First-principles data

| crystal | symmetry | method | magnetization M [μB per atom] |
|---|---|---|---|
| monoclinic PbBiO2I | #12 | r²SCAN | 0.00 |